Computed values

formula, symmetry, system, method, remark, result
Cs2NaInBr6, "Fm-3m, no. 225", -, hybrid DFT (HSE06), -, calculated widest gap near the Fermi level 3.070 eV; calculated gap between filled and empty levels 3.070 eV
InGaAsSb(110) surface, "P4mm, no. 99", 13.4 Å film, hybrid DFT (HSE06), doubtful: it includes the strain energy of another functional's geometry, surface energy 0.19 J/m2
PtNiGe, "P4/nmm, no. 129", "neutral vacancy on the nickel sublattice, 24-atom cell", v2-sregTM, -, density of states within about 0.4 eV of the Fermi level 0.227 states/eV per atom
BaRh2In, P63/mmc, "(10-10) surface, 8.0 Å film", HISS, -, work function 2.79 eV